monoclinic ScAl$_7$N$_8$ [Cm], substitutional Sb impurity at the Al site (Sb$_{\mathrm{Al}}$), ordered alloy, Wyckoff position 2a, coordinated by 4 N at an average distance of 1.91 Å; r2SCAN meta-GGA; Sb–N nearest-neighbour bond length for charge -2: 2.20 Å; off-centre displacement of the Sb atom at charge -2: 0.42 Å
monoclinic Al$_7$BN$_8$ [Cm], substitutional Sb impurity at the B site (Sb$_{\mathrm{B}}$), atomically ordered alloy; r2SCAN meta-GGA; Sb–N nearest-neighbour bond length for charge -2: 2.14 Å; off-centre displacement of the Sb atom at charge -2: 0.24 Å